Simulation summary

cubic Ga<sub>4</sub>Cd<sub>3</sub>ZnMg<sub>4</sub> (P-43m)
functional: r2SCAN+SOC
volume: 21.3 Å³/atom

trigonal Ga<sub>2</sub>Au<sub>2</sub>YSr (P-3m1)
functional: GGA-PBEsol
elastic constant C33: 83.10 GPa
elastic constant C44: 27.68 GPa
Drude plasma energy (mean over directions): 4.229 eV
Drude plasma energy (in the basal plane): 4.464 eV
Drude plasma energy (along c): 3.717 eV
resistivity times mean free path, ρλ (mean over directions): 16.43 10⁻¹⁶ Ω m²

gamma-MgH<sub>2</sub> (Pbcn), relaxed from Pca21
functional: r²SCAN
transverse speed of sound in a polycrystal: 4.992 km/s
elastic Debye temperature: 767.7 K

trigonal Ti<sub>2</sub>CN<sub>4</sub> (P-3m1)
functional: GGA-PBEsol
bulk modulus: 184 GPa

Mg2Sc6C (Fm-3m)
functional: HISS
remark: without LO-TO splitting
highest zone-center phonon frequency: 502 cm-1

tetragonal Pb<sub>2</sub>Ru (I4/mcm)
functional: HSE
volume: 21.4 Å³/atom

cubic IrNaRb<sub>2</sub>O<sub>6</sub> (Fm-3m)
functional: SevenNet-0 (machine-learned potential)
volume: 15.8 Å³/atom

cubic PtCu<sub>2</sub> (Fd-3m)
functional: GGA-PBEsol
formation energy: -0.04 eV/atom

WHfMoO6 (P1)
functional: GGA-PBEsol
remark: not the ground state; doubtful
largest spin moment on one atom: 0.538 μB

rhombohedral Au<sub>3</sub>Sr<sub>2</sub>Ge (R-3m), (0001) biaxial strain, ε<sub>∥</sub> = +1.5%, ε<sub>⊥</sub> = 0
functional: HISS
calculated band gap: 0.00 eV

monoclinic ScSeF (C2/m), (001) biaxial strain, ε<sub>∥</sub> = +2.25%, ε<sub>⊥</sub> = 0
functional: rVV10
energy relative to the unstrained cell: 9.346 meV/atom
mean in-plane stress, positive in tension: 3.414 GPa

cubic TiCu<sub>2</sub>Ru (F-43m)
functional: r²SCAN
volume: 13.2 Å³/atom

rhombohedral IrKS<sub>2</sub> (R3m), +3% [0001] uniaxial strain
functional: PBEsol+SOC
lowest optical phonon at the zone centre (negative if imaginary): 95.05 cm⁻¹

monoclinic ordered Mg<sub>0.6</sub>Cd<sub>0.4</sub> (C2/m)
functional: rMS-RPBEl
density of states within about 0.4 eV of the Fermi level: 0.341 states/eV per atom

CaSbO2Cl (P21/m)
functional: GGA-PBEsol
lowest optical phonon at the zone centre (negative if imaginary): 86.42 cm⁻¹
mean electronic relative permittivity: 4.038
long-wavelength refractive index (mean over directions): 2.010

cubic Sc<sub>4</sub>Sb<sub>3</sub>Se (Pm-3m)
functional: SevenNet-l3i5 (machine-learned potential)
lowest optical phonon at the zone centre (negative if imaginary): -49.97 cm⁻¹

Y4Si3GeO14 (Pm)
functional: GGA-PBEsol
lowest optical phonon at the zone centre (negative if imaginary): 103.4 cm⁻¹
mean electronic relative permittivity: 3.421
long-wavelength refractive index (mean over directions): 1.849

tetragonal MoHfN (P4/nmm)
functional: r²SCAN
lowest optical phonon at the zone centre (negative if imaginary): 121.3 cm⁻¹

monoclinic ZnCd<sub>2</sub> (C2/m), with the lattice vectors of Au<sub>2</sub>Zn
functional: HSE
calculated band gap: 0.00 eV

cubic SnPtZn (F-43m), with the lattice vectors of MgPtSn
functional: HSE
calculated band gap: 0.00 eV

tetragonal Pt<sub>3</sub>Zr<sub>2</sub>Y (P4/mmm)
functional: vdW-DF2
density of states within about 0.4 eV of the Fermi level: 0.982 states/eV per atom

monoclinic ZrS<sub>3</sub> (P2<sub>1</sub>/m), +2% [100] uniaxial strain
functional: HSE06+D3
calculated smallest direct gap: 1.998 eV
energy relative to the unstrained cell: 2.331 meV/atom
uniaxial stress, positive in tension: 1.828 GPa
measured: unstrained ZrS3 (ZrSe3 type, P21/m): smallest direct gap = 2.57 eV (single crystal, E perpendicular to b, optical absorption)

cubic MgZnCaBa (F-43m)
functional: r²SCAN
density: 3.389 g/cm³
mean distance to the nearest neighbour: 3.490 Å
lattice constant a: 8.059 Å
mean distance from the Mg site to its 8 nearest neighbours: 3.490 Å

tetragonal CaAu<sub>2</sub>SiTe<sub>4</sub> (I-42m)
functional: HSE
volume: 32.3 Å³/atom